Computed values

1. Ti2TaNi [P4/mmm, No. 123]: GGA-PBEsol (remark: doubtful: it relaxed to a cell whose proportions differ from the given one's by over 8%) elastic constant C13 161.6 GPa, elastic constant C33 158.6 GPa, elastic constant C44 81.49 GPa, Poisson's ratio from the Hill-averaged bulk and shear moduli 0.397, aggregate compressional wave velocity VP 4.782 km/s, aggregate shear-wave velocity VS 1.973 km/s
2. Cd2MgSe3 [Imm2, No. 44]: DD-r2SCANH computed E_gap 2.68 eV
3. Zr5Ni3 [P4/mmm, No. 123], on the lattice of Ti5Ni3: PET-OMat-S (machine-learned potential) (remark: without LO-TO splitting) highest phonon wavenumber at q = 0 (without LO–TO splitting) 290 1/cm
4. YHTe2 [P21/m, No. 11]: r2SCAN+D3(BJ) enthalpy of formation -0.97 eV per atom
5. LaCo2SiGe [I4mm, No. 107]: HSE06 electronic density of states near the Fermi level (within about 0.2 eV) 0.265 states/eV per atom
6. rock-salt MgSe [Fm-3m, No. 225]: SCAN computed E_gap 2.43 eV; vs expt.: MgSe (zinc blende, F-43m): band gap 4.05 eV (300 K)
7. CoNiCu [P3m1, No. 156]: HSE06 electronic density of states near the Fermi level (within about 0.2 eV) 0.375 states/eV per atom, electron spin polarization in an energy window around EF -41.64 %, maximum local spin moment 2.167 Bohr magnetons
8. Mg2PbGeBi4 [I-4, No. 82]: GGA-PBEsol enthalpy of formation 0.11 eV per atom
9. CsTl2BiF6 [R3, No. 146]: HSE06 lowest optical-branch frequency at the BZ center (negative for an imaginary mode) 36.64 1/cm
10. HfTiCN [P-6m2]: mBEEF electronic density of states near the Fermi level (within about 0.2 eV) 0.301 states/eV per atom
11. TaTiNb4Si4 [P4/m, No. 83], +1% biaxial strain in the (001) plane, other dimensions held: HSE06 (remark: without LO-TO splitting) highest phonon wavenumber at q = 0 (without LO–TO splitting) 475 1/cm
12. O [Cmcm]: LDA mean atomic volume 10.3 Å3/atom
13. Cu3Ir4Sn2 [P-3m1]: r²SCAN mean atomic volume 14.7 Å3/atom
14. WCo2Ga [P4/mmm, No. 123]: AM05 mean atomic volume 12.0 Å3/atom
15. Rb2PbCd2Te4 [C2/m]: HSE06 average distance from the Te site to its first coordination shell 2.884 angstrom
16. NbCoNiAl [F-43m]: r²SCAN lattice parameter a 5.962 angstrom, density ρ 7.443 g/cm³, average nearest-neighbor distance 2.582 angstrom, shortest Ni–neighbor distance in the first coordination shell 2.582 angstrom, maximum first-shell Ni–neighbour separation r_max 2.582 angstrom
17. Ba2CaSnSeS3 [Pm, No. 6]: TPSS (remark: doubtful: it includes the strain energy of another functional's geometry) mixing enthalpy with respect to P2/m Ba2CaSnSe4 and P2/m Ba2CaSnS4 6.446 meV per atom
18. LaZrSbO6 [P312, No. 149]: GGA-PBEsol computed min. direct gap 3.272 eV
19. Hf4CN3 [P-3m1, No. 164], on the lattice of Nb4CN3: r²SCAN basal-plane resistivity due to electron-phonon scattering at 300 K 23.77 μΩ cm, e-ph resistivity at 300 K (I ∥ c) 11.88 μΩ cm, electron-phonon coupling strength λ 0.439, conduction-electron mean free path at 300 K 7.860 nm
20. Ba2SrLa3Ca6 [I4mm, No. 107], +3% biaxial strain in the (110) plane: r²SCAN lattice parameter a 6.214 angstrom, cell parameter along the c axis 29.57 angstrom, density ρ 2.970 g/cm³, average nearest-neighbor distance 3.874 angstrom, shortest Ca–neighbor distance in the first coordination shell 3.718 angstrom, maximum first-shell Ca–neighbour separation r_max 4.693 angstrom
21. NaLa2TaS6 [P21/c, No. 14]: r²SCAN εs 31.3
22. Nb3Ru4Cu [I4/mmm], -3.6% biaxial strain in the (001) plane: r²SCAN (remark: without LO-TO splitting) highest phonon wavenumber at q = 0 (without LO–TO splitting) 281 1/cm
23. XeF2 [I4/mmm, No. 139], at 2 GPa: vdW-DF3-opt1 lowest optical-branch frequency at the BZ center (negative for an imaginary mode) 151.6 1/cm
24. Bi4As2Se3 [P-3m1, No. 164]: r2SCAN+D3(BJ) (remark: without LO-TO splitting) highest phonon wavenumber at q = 0 (without LO–TO splitting) 180 1/cm